Computed values

ordered InTe$_{0.5}$Se$_{0.5}$, freestanding sheet, in-plane uniaxial ε = -2%, ⊥ shortest lattice translation by LDA -> strain energy per atom 2.350 meV/atom, uniaxial stress (tension positive) -1.005 N/m
ordered Hf$_{0.5}$Zr$_{0.5}$C (R$\bar{3}$m, rhombohedral), (0001) in-plane biaxial strain of +2%, no out-of-plane cell relaxation by PET-MAD-S 1.6 (machine-learned potential) -> strain energy per atom 16.11 meV/atom, average of the two in-plane principal stresses (tension taken as positive) 9.737 GPa
NiPb3P4 (I-42m), +2% biaxial strain in the (100) plane, other dimensions held by MACE-MPA-0 (machine-learned potential) -> strain energy per atom 6.096 meV/atom, average of the two in-plane principal stresses (tension taken as positive) 1.746 GPa
lead aluminum zirconium oxide PbAl$_2$ZrO$_6$ (Imm2, orthorhombic), under biaxial strain of -3% in the (010) plane by GGA-PBEsol -> strain energy per atom 19.93 meV/atom, average of the two in-plane principal stresses (tension taken as positive) -10.30 GPa
ordered MgSn$_{0.5}$Ge$_{0.5}$O$_3$ (R3, rhombohedral), uniaxial strain ε = -1% along [11$\bar{2}$0] by SevenNet-0 (machine-learned potential) -> strain energy per atom 0.745 meV/atom, axial stress under uniaxial loading (tensile positive) -2.158 GPa
TiAs (P63/mmc), +3% shear strain between [1-100] and [11-20] by PET-MAD-S 1.6 (machine-learned potential) -> strain energy per atom 3.278 meV/atom, shear stress σ$_s$ 2.024 GPa
ruthenium vanadium oxide RuVO$_4$ (Cmmm, orthorhombic), (001) in-plane biaxial strain of +3%, no out-of-plane cell relaxation by PET-OMAD-S (machine-learned potential) -> strain energy per atom 31.45 meV/atom, average of the two in-plane principal stresses (tension taken as positive) 15.60 GPa
Nb2TiVO8 (Cm), +1.5% uniaxial strain along [010], other dimensions held by MACE-MPA-0 (machine-learned potential) -> strain energy per atom 2.163 meV/atom, axial stress under uniaxial loading (tensile positive) 3.356 GPa
FePtCo6 (P4/mmm), +5.4% shear strain between [001] and [100] by MACE-MPA-0 (machine-learned potential) -> strain energy per atom 13.42 meV/atom, shear stress σ$_s$ 6.778 GPa
tungsten molybdenum rhenium sulfide WMo$_2$Re$_2$S$_{10}$, freestanding sheet, in-plane strain: +1.2%, biaxial by PET-OMat-S (machine-learned potential) -> strain energy per atom 3.920 meV/atom, mean in-plane 2D stress (positive = tensile) 1.744 N/m
HfZr2CN2 (C2/m), -0.5% biaxial strain in the (001) plane by PET-OMat-S (machine-learned potential) -> strain energy per atom 0.869 meV/atom, average of the two in-plane principal stresses (tension taken as positive) -2.270 GPa
ordered Cd$_{0.5}$Mg$_{0.5}$Cl$_2$, freestanding sheet, in-plane strain: +3.2%, biaxial by RPBE -> strain energy per atom 10.16 meV/atom, mean in-plane 2D stress (positive = tensile) 1.103 N/m
ordered Ge$_{0.25}$Si$_{0.75}$ (P2/m, monoclinic), under biaxial strain of +2.4% in the (001) plane by r²SCAN -> strain energy per atom 15.24 meV/atom, average of the two in-plane principal stresses (tension taken as positive) 4.797 GPa
RbYCr2O6 (P4/mmm), -3.6% uniaxial strain along [100] by MACE-MPA-0 (machine-learned potential) -> strain energy per atom 8.345 meV/atom, axial stress under uniaxial loading (tensile positive) -6.537 GPa
ordered Ge$_{0.0625}$Si$_{0.9375}$ (Amm2, orthorhombic), under biaxial strain of -1.6% in the (010) plane by PET-OMAD-S (machine-learned potential) -> strain energy per atom 5.688 meV/atom, average of the two in-plane principal stresses (tension taken as positive) -2.816 GPa
HfTaNb2N4 (C2/m), +2% uniaxial strain along [100], other dimensions held by PET-OMat-S (machine-learned potential) -> strain energy per atom 5.234 meV/atom, axial stress under uniaxial loading (tensile positive) 7.393 GPa
Bi$_2$SbSe$_3$ (P3m1, trigonal), under biaxial strain of +2% in the (0001) plane by PET-OMAD-S+D3(BJ) (machine-learned potential) -> strain energy per atom 3.019 meV/atom, average of the two in-plane principal stresses (tension taken as positive) 0.931 GPa
cesium thallium bromide CsTlBr$_3$ (Pm$\bar{3}$m, cubic), under uniaxial strain of +3% in the [110] direction, other dimensions fixed by PET-OMAD-S (machine-learned potential) -> strain energy per atom 3.262 meV/atom, axial stress under uniaxial loading (tensile positive) 0.902 GPa
Fe4GeSi3 (R3), +2% biaxial strain in the (0001) plane, other dimensions held by GGA-PBE -> strain energy per atom 13.10 meV/atom, average of the two in-plane principal stresses (tension taken as positive) 8.911 GPa
B1 AlN, uniaxial strain ε = +2% along [111] by PBEsol+D3 -> strain energy per atom 6.926 meV/atom, axial stress under uniaxial loading (tensile positive) 13.31 GPa
2H-GaAs, under biaxial strain of +1.5% in the (0001) plane by GFN1-xTB (tight binding) -> strain energy per atom 4.052 meV/atom, average of the two in-plane principal stresses (tension taken as positive) 1.754 GPa
zinc-blende BP, under biaxial strain of -3% in the (111) plane by r²SCAN -> strain energy per atom 33.70 meV/atom, average of the two in-plane principal stresses (tension taken as positive) -15.79 GPa
Cs2SnBrI5 (I4mm), +1.2% biaxial strain in the (001) plane by PBE+D3 -> strain energy per atom 0.759 meV/atom, average of the two in-plane principal stresses (tension taken as positive) 0.205 GPa
ordered LiCd$_{0.5}$Zn$_{0.5}$F$_3$ (R3, rhombohedral), (11$\bar{2}$0) in-plane biaxial strain of -1.5%, no out-of-plane cell relaxation by SevenNet-l3i5 (machine-learned potential) -> strain energy per atom 2.007 meV/atom, average of the two in-plane principal stresses (tension taken as positive) -1.876 GPa